Task: estimate the rVV10 result for a neutral Ga antisite on the In site (site 1 of 4) in In4Ga4Se5Te3 (#6) (32-atom supercell, referenced to the pure elements).
Answer: E_f -0.1 eV

Task: estimate the BLYP result for a neutral I-on-Br antisite in KIBr2 (R-3m) (28-atom cell, from the pure elements) (remark: doubtful: it includes the strain energy of another functional's geometry).
Answer: E_f 0.5 eV

Task: estimate the r²SCAN result for a neutral Se antisite on the S site (next to 4 Mg) in Mg3Cd3S2Se4 (#156) (36-atom supercell, referenced to the pure elements).
Answer: E_f 0.3 eV

Task: estimate the SevenNet-0+D3(BJ) (machine-learned potential) result for a neutral Cd antisite on the Zn site (site 6 of 7) in CdZn7S6Se2 (#156) (48-atom supercell, referenced to the pure elements).
Answer: E_f 0.5 eV

Task: estimate the vdW-DF2 result for a neutral Fe-site vacancy (7-fold site) in ScMo2Fe9 (#166) (36-atom supercell, referenced to the pure elements) (remark: doubtful: it includes the strain energy of another functional's geometry).
Answer: E_f 0.3 eV

Task: estimate the WC result for a neutral Ga-site vacancy (site 5 of 5) in Ga5AlN6 (#6) (24-atom supercell, referenced to the pure elements) (remark: doubtful: it includes the strain energy of another functional's geometry).
Answer: E_f 7.3 eV

Q: What does HSE06 give for a neutral Pd antisite on the Pt site in Ba4PtPd2 (#122) (28-atom supercell, referenced to the pure elements) (remark: doubtful: it includes the strain energy of another functional's geometry)?
A: The E_f is 0.4 eV.

Task: estimate the LDA result for a neutral Nb vacancy in Ba2FeNbO6 (Fm-3m) (40-atom cell, from the pure elements) (remark: not the ground state; doubtful: it includes the strain energy of another functional's geometry).
Answer: E_f 9.0 eV

Q: What does r²SCAN give for a neutral Ag-site vacancy in AgCu3Al2 (#156) (54-atom supercell, referenced to the pure elements)?
A: The E_f is 0.5 eV.

Task: estimate the BEEF-vdW result for a neutral Ti vacancy (next to 10 Si, 2 Ti and 2 W) in Ti3WGeSi7 (P2) (36-atom cell, from the pure elements) (remark: doubtful: it includes the strain energy of another functional's geometry).
Answer: E_f 3.6 eV

Task: estimate the GGA-PBEsol result for a neutral Al-site vacancy in Cu5AlP (#123) (28-atom supercell, referenced to the pure elements).
Answer: E_f 2.1 eV

Task: estimate the GGA-PBEsol result for a neutral Mo vacancy (14-fold site) in Mo4Fe3 (Cmmm) (42-atom cell, Fe-rich) (remark: doubtful: the cells may be in different spin or electronic states, so their differences needn't come from the stated change).
Answer: E_f 2.8 eV

Task: estimate the HSE06 result for a neutral Ru-on-Nb antisite in Nb2RuIr9 (P4/mmm) (48-atom cell, from the pure elements) (remark: doubtful: it includes the strain energy of another functional's geometry).
Answer: E_f 3.4 eV

Q: What does PET-OMat-S (machine-learned potential) give for a neutral Sr-site vacancy in Sr2Au4GaAl3 (#115) (30-atom supercell, referenced to the pure elements)?
A: The E_f is 2.9 eV.

Task: estimate the LDA result for a neutral native Ag interstitial in NaAgO (#67) (24-atom supercell, referenced to the pure elements).
Answer: E_f 3.0 eV

Q: What does r2SCAN+rVV10 give for a neutral N vacancy in SrNi2Si2N (I4/mmm) (30-atom cell, from the pure elements)?
A: The E_f is 2.8 eV.

Q: What does optB88-vdW give for a neutral Al vacancy (next to 2 N) in Ga3Al3NAs5 (Pm) (24-atom cell, from the pure elements) (remark: doubtful: it includes the strain energy of another functional's geometry)?
A: The E_f is 3.0 eV.

Task: estimate the r²SCAN result for a neutral Al antisite on the Ga site (next to 3 P and 1 Sb) in Ga4Al2P3Sb3 (#6) (24-atom supercell, referenced to the pure elements).
Answer: E_f -0.4 eV

Task: estimate the LDA result for a neutral C interstitial in RhCu7 (Fm-3m) (32-atom cell, Rh-rich) (remark: doubtful: it includes the strain energy of another functional's geometry).
Answer: E_f 1.3 eV

Task: estimate the GGA-PBEsol result for a neutral Al antisite on the In site (site 2 of 2) in In3AlP2Sb2 (#38) (32-atom supercell, referenced to the pure elements).
Answer: E_f -0.3 eV

Q: What does optB88-vdW give for a neutral Ba antisite on the Ca site (next to 12 Al, 3 Ba and 1 Ca) in ordered Ba0.25Ca0.75Al2 (#160) (48-atom supercell, referenced to the pure elements) (remark: doubtful: it includes the strain energy of another functional's geometry)?
A: The E_f is 0.2 eV.

Q: What does r2SCAN+D3(BJ) give for a neutral In vacancy (site 4 of 7) in In7GaSe6S2 (P1) (32-atom cell, from the pure elements)?
A: The E_f is 2.7 eV.

Q: What does r²SCAN give for a neutral Al antisite on the Ni site in NbMoNi2Al4 (#115) (32-atom supercell, referenced to the pure elements)?
A: The E_f is -0.9 eV.

Task: estimate the GGA-PBEsol result for a neutral Ga vacancy in TiAu2Ga (P4/mmm) (32-atom cell, from the pure elements).
Answer: E_f 0.3 eV

Q: What does MACE-MPA-0 (machine-learned potential) give for a neutral Te-site vacancy (site 1 of 3) in Pb7S3SeTe3 (#8) (42-atom supercell, referenced to the pure elements)?
A: The E_f is 1.4 eV.

Q: What does MACE-MPA-0 (machine-learned potential) give for the neutral Cu interstitial in K2YSbS4 (#10) (32-atom supercell, referenced to the pure elements)?
A: The E_f is 1.0 eV.

Task: estimate the r2SCAN+rVV10 result for a neutral Ni-site vacancy in Ti2Ni (#140) (supercell of 24 atoms, under nickel-rich conditions).
Answer: E_f 2.2 eV

Task: estimate the optB88-vdW result for a neutral Ge-site vacancy in Zr3Nb2Ge3 (#193) (32-atom supercell, referenced to the pure elements) (remark: doubtful: it includes the strain energy of another functional's geometry).
Answer: E_f 3.4 eV

Q: What does GGA-PBEsol give for a neutral Mg-on-Rh antisite (8-fold site) in Mg5Rh6Bi (C2/m) (36-atom cell, from the pure elements)?
A: The E_f is 0.4 eV.

Task: estimate the optB88-vdW result for a neutral Zr-site vacancy in zirconium nitride (#139) (in-plane strain: +1.6% biaxial, plane: (001), cell size: 32 atoms, μ_Zr at the Zr-rich limit) (remark: doubtful: it includes the strain energy of another functional's geometry).
Answer: E_f 3.3 eV

Q: What does GGA-PBEsol give for a neutral native As interstitial in In7GaAs5Sb3 (#160) (48-atom supercell, referenced to the pure elements) (remark: doubtful: it relaxed to a cell whose proportions differ from the given one's by over 8%)?
A: The E_f is 2.1 eV.

Task: estimate the GGA-PBEsol result for a neutral Se-site vacancy (next to 2 Cd and 2 Mg) in MgCd4S3Se2 (#1) (30-atom supercell, referenced to the pure elements).
Answer: E_f 3.1 eV